With r²SCAN, we obtain for ZrTiPt2Si2 in P-4m2 (-2.4% biaxial strain in the (100) plane) a c-axis length of 5.851 Å, a density of 9.305 g cm⁻³, a nearest-neighbor distance averaged over all atoms of 2.531 Å, a smallest first-neighbour distance of platinum of 2.491 Å, a longest Pt bond length in the first coordination shell of 2.648 Å and a strain perpendicular to the (100) plane of 2.015 %. Calculations on YScGa2N4 in C2/m with r2SCAN+D3(BJ)-ATM yield an enthalpy of formation of -1.10 eV/atom. With PBEsol on HSE06 bands + spin-orbit coupling, we obtain for YWN₃ in Pm, No. 6 an electron mobility (directional average, 300 K) of 93.86 cm² V⁻¹ s⁻¹, an average electron mobility in the strained plane at 300 K of 126.8 cm² V⁻¹ s⁻¹, an electron mobility perpendicular to the strained plane at 300 K of 27.89 cm² V⁻¹ s⁻¹, a one-third of the trace of the hole mobility tensor at 300 K of 72.34 cm² V⁻¹ s⁻¹, a mean mobility of holes parallel to the strained plane at 300 K of 92.83 cm² V⁻¹ s⁻¹ and a 300 K hole mobility in the direction normal to the strained plane of 31.35 cm² V⁻¹ s⁻¹. Calculations on BiTeF in P6₃mc, No. 186 (+1% biaxial strain in the (0001) plane) with r²SCAN yield a strain energy per atom of 1.411 meV per atom and an average of the two in-plane principal stresses (tension taken as positive) of 0.796 GPa. Calculations on Zr₂NS in P6₃/mmc, No. 194 (on the lattice of Zr2CS) with GGA-PBEsol yield a DOS within ~0.2 eV of E_F of 0.407 states/eV per atom. With r²SCAN, we obtain for IrNiGeSi in Pmc2₁, No. 26 a DOS within ~0.2 eV of E_F of 0.317 states/eV per atom. Calculations on molybdenum monocarbide (MoC) in Cmcm, No. 63 (at 4 GPa) with HSE12 yield an atomic volume of 10.6 Å³/atom. With SevenNet-0+D3(BJ) (machine-learned potential), we obtain for Y2SiMoO8 in I-4 (+1.2% biaxial strain in the (001) plane) a strain energy per atom of 2.905 meV per atom and an average of the two in-plane principal stresses (tension taken as positive) of 3.241 GPa.